- TiFe2Rh [F-43m, no. 216], (110) surface, 6.2 Å thin film: vdW-DF (remark: doubtful) magnetic moment per atom 1.1 Bohr magnetons per atom
- SrFe2O6 [P-31m, no. 162]: HSE magnetic moment per atom 0.7 Bohr magnetons per atom